Calculated properties

[hybrid DFT (HSE06)] GaAl5P3As3 (space group No. 6), neutral native P interstitial (P_i), 24-site supercell: computed largest gap near E_F = 0.673 eV, computed occupied-unoccupied gap = 0.000 eV
[PBE0] Hf3S2SeTe3 (space group No. 157), neutral Se antisite on the Te site (Se_Te), 27-site supercell: computed largest gap near E_F = 1.476 eV, computed occupied-unoccupied gap = 1.476 eV
[DFT (PBEsol)] Mg2Cd3HgTe6 (space group No. 156): computed largest gap near E_F = 0.506 eV, computed occupied-unoccupied gap = 0.506 eV
[DFT (r2SCAN)] Ta2O5 (space group No. 59), Ce atom occupying a Ta lattice site (Ce_Ta), 12.5% Ce-doped (remark: doubtful: the moment doesn't fit the electron count, so bands are partly filled on this k-mesh): computed largest gap near E_F = 1.315 eV, computed occupied-unoccupied gap = 0.000 eV [experiment: undoped Ta2O5 (phase not stated): band gap 4.0 eV]
[DFT (r2SCAN)] Al7P2AsSb4 (space group R3m): computed largest gap near E_F = 0.793 eV, computed occupied-unoccupied gap = 0.793 eV
[vdW-DF2] Pb2SnS2Se (space group P-3m1): computed largest gap near E_F = 0.204 eV, computed occupied-unoccupied gap = 0.204 eV
[hybrid DFT (HSE06)] In4SiS4 (space group No. 9), I atom occupying a S lattice site (I_S) (site 3 of 4), sublattice concentration 1/16: computed largest gap near E_F = 0.651 eV, computed occupied-unoccupied gap = 0.000 eV
[PBEsol+D3(BJ)] Mg2CuGaSe4 (space group No. 121), I atom occupying a Se lattice site (I_Se), sublattice concentration 1/20 (remark: doubtful: the moment doesn't fit the electron count, so bands are partly filled on this k-mesh): computed largest gap near E_F = 0.863 eV, computed occupied-unoccupied gap = 0.000 eV